{"compound": "InRh₄Ta₃", "space_group": "Pmma", "method": "r²SCAN", "ε′(633 nm)": 0.32, "imaginary part of the relative permittivity at 633 nm": 24}